{"compound": "diamond cubic silicon", "space_group": "Fd-3m, No. 227", "system": "rhodium interstitial defect, charge 0, spin 1/2, about C2v symmetry, nucleus: Rh with 10 Si at 2.41 to 2.89 Å, part of the defect and with the most spin", "method": "r²SCAN on HSE06 geometries", "remark": "sensitive to the k-mesh", "N↑ − N↓ in the atom's Voronoi cell [electrons]": 0.387}
{"compound": "4H-silicon carbide", "space_group": "P6_3mc, No. 186", "system": "chromium substitutional on silicon, 4H polytype, charge -1, spin 3/2, on the quasi-cubic site of Si, about Cs symmetry, nucleus: C with 3 Si at 1.82 to 1.85 Å and 1 Cr at 2.03 Å, 2.03 Å from the atom with the most spin", "method": "r²SCAN on HSE06 geometries", "N↑ − N↓ in the atom's Voronoi cell [electrons]": 0.018}